DFT results

## SnSSe, sheet
HSE06@PBE results
remark: doubtful
EA: 4.79 eV

## ScGe2SbS5, two-dimensional crystal, uniaxially strained by +2% along a shortest lattice vector
HSE06 results
remark: doubtful
EA: 5.70 eV

## P, sheet
LDA results
EA: 4.46 eV

## ordered W0.5Mo0.5S2, two-dimensional crystal
HSE06 results
EA: 3.85 eV

## In3GaSe3S, sheet, -1.5% biaxial strain in its plane
r2SCAN results
remark: doubtful
EA: 4.19 eV

## InBr, sheet
r2SCAN results
EA: 2.47 eV

## ordered InTe0.5Se0.5, two-dimensional crystal
PBE results
remark: doubtful
EA: 4.27 eV

## InScS3, sheet
PBEsol results
remark: doubtful
EA: 4.69 eV

## CuCl, sheet
HSE06 results
EA: 3.57 eV

## GeSe, sheet, -2% biaxial strain in its plane
PW91 results
EA: 3.46 eV

## BiAsSeTe2, sheet
PBEsol results
EA: 4.58 eV

## In6TeS5, two-dimensional crystal, uniaxially strained by -1.5% along a shortest lattice vector
r2SCAN+rVV10 results
remark: doubtful
EA: 4.15 eV

## ordered In0.5Ga0.5Se, two-dimensional crystal
PBE results
remark: doubtful
EA: 4.30 eV

## PdTe2, sheet
LDA+SOC results
EA: 4.15 eV

## BiSb3Se6, two-dimensional crystal
optB88-vdW results
EA: 5.25 eV

## antimony oxysulfide, two-dimensional crystal, +1.2% in-plane uniaxial strain perpendicular to the shortest lattice vector
r2SCAN results
EA: 3.32 eV

## Zr3SSe5, two-dimensional crystal
LDA results
remark: doubtful
EA: 5.38 eV

## ordered ZrS1.5Se0.5, two-dimensional crystal
PBEsol results
EA: 5.35 eV

## In2Ga2SSe3, sheet
PBEsol results
remark: doubtful
EA: 4.32 eV

## ZrSnS4, two-dimensional crystal
PBEsol results
EA: 6.29 eV

## Sn2ZrS6, two-dimensional crystal, constrained to the Sn2GeS6 lattice
PBEsol results
EA: 5.76 eV

## ordered Sn0.5Ge0.5HfO3, two-dimensional crystal, under an in-plane biaxial strain of +0.5%
r2SCAN results
remark: doubtful
EA: 2.64 eV

## ordered BiSbSe0.5S1.5Te, two-dimensional crystal
PBE results
EA: 4.75 eV

## TiSnS4, two-dimensional crystal, under an in-plane biaxial strain of +2.4%
PBE results
EA: 6.34 eV

## diantimony tritelluride, two-dimensional crystal
PBEsol results
EA: 4.13 eV

## GeSb2Se4, sheet
LDA results
remark: doubtful
EA: 4.82 eV

## zirconium(IV) selenide, two-dimensional crystal, constrained to the PtSe2 lattice
PBEsol results
EA: 5.23 eV

## GeBi2Te4, two-dimensional crystal, +2% uniaxial strain along the shortest lattice vector, other dimensions fixed
WC results
remark: doubtful
EA: 4.53 eV

## PbSnO2, sheet
HSE06 results
EA: 1.89 eV

## Bi2Te2Se, sheet
PBE results
EA: 4.60 eV

## ordered SnS0.5Se0.25Te0.25, two-dimensional crystal
HSE06 results
EA: 3.11 eV

## Ga2TeSe, sheet, +3% biaxial strain in its plane
r2SCAN results
remark: doubtful
EA: 4.49 eV